formula, case, functional, remark, result
PtSSe (S-Pt-Se from the bottom) on SnS2 bilayer sliding from AbC AcB to AbC BaC stacking, "anion positions in capital letters, lowest plane first, strained to remove the lattice mismatch", rev-vdW-DF2, not checked against measurements, a-axis lattice constant 3.651 Å; change in electrostatic potential difference across the slab (vacuum above minus vacuum below) -212.5 mV; switchable P_2D (half the absolute change in vertical dipole per area) 0.941 pC/m
bilayer of BiTeI (Te-Bi-I from the bottom) sliding from AbC AcB to AbC BaC stacking, "sites labeled bottom to top, uppercase for anions and lowercase for cations", r2SCAN+rVV10, -, lattice constant set equal to that of the freestanding monolayer 4.352 Å
a bilayer of SnSSe (Se-Sn-S from the bottom) on GaSe sliding from AbbA BaC to AbbA CbA stacking, "sites lettered from the bottom, anions in capitals, strained to a common lattice", optB86b-vdW, not checked against measurements, a-axis lattice constant 3.762 Å; change in electrostatic potential difference across the slab (vacuum above minus vacuum below) 25.0 mV; switchable P_2D (half the absolute change in vertical dipole per area) 0.111 pC/m
a bilayer of SnSSe (S-Sn-Se from the bottom) on HfSe2 sliding from AbC AcB to AbC BaC stacking, "sites lettered from the bottom, anions in capitals, strained to a common lattice", r2SCAN+rVV10, not checked against measurements, a-axis lattice constant 3.742 Å; equibiaxial strain in the HfSe2 layer -0.16 %; biaxial strain of the SnSSe (S-Sn-Se from the bottom) layer 0.16 %; unsigned potential step across a free-standing SnSSe layer on this lattice 0.302 V; change in electrostatic potential difference across the slab (vacuum above minus vacuum below) -96.9 mV; switchable P_2D (half the absolute change in vertical dipole per area) 0.429 pC/m
bilayer of GaSe-type GaInSe2 (Se-Ga-In-Se from the bottom) on GaSe-type GaInSe2 (Se-In-Ga-Se from the bottom) sliding from AbbA BaaB to AbbA CbbC stacking, "sites labeled bottom to top, uppercase for anions and lowercase for cations", DFT (LDA), not checked against measurements, "lattice constant set equal to that of the freestanding monolayer 3.823 Å; interlayer sliding barrier from the AbbA CbbC stacking 23.96 meV per unit cell; sliding barrier per area (out of AbbA CbbC stacking) 1.893 meV/Å²; ΔEs per unit cell, starting from AbbA BaaB stacking 14.98 meV per unit cell; peak interlayer shear stress (out of AbbA CbbC stacking) 451 MPa"
bilayer of H-MoSTe (Te-Mo-S from the bottom) on H-MoSTe (S-Mo-Te from the bottom) sliding from AbA BcB to AbA CaC stacking, "sites labeled bottom to top, uppercase for anions and lowercase for cations", r2SCAN+rVV10, not checked against measurements, lattice constant set equal to that of the freestanding monolayer 3.350 Å; magnitude of the electrostatic potential step across a lone H-MoSTe layer on this lattice 1.521 V; change in electrostatic potential difference across the slab (vacuum above minus vacuum below) 38.3 mV; switchable P_2D (half the absolute change in vertical dipole per area) 0.169 pC/m; interlayer cohesive energy 20.97 meV Å⁻²; energy barrier to lateral sliding of the layers 12.48 meV per unit cell
6-layer stack of BN in Ab Bc Ca Bc Ca Ab stacking, "sites labeled bottom to top, uppercase for anions and lowercase for cations", optB86b-vdW, not checked against measurements, lattice constant set equal to that of the freestanding monolayer 2.510 Å; potential step (top vacuum minus bottom vacuum) 430.6 mV; out-of-plane dipole moment per unit area P_2D (positive upward) 3.813 pC/m
a 3-layer stack of α-In2Se3-type Ga2Se3 (fourfold side up) in AcBbA BaCcB CbAaC stacking, "sites lettered from the bottom, anions in capitals", r2SCAN+rVV10, -, lattice constant set equal to that of the freestanding monolayer 3.776 Å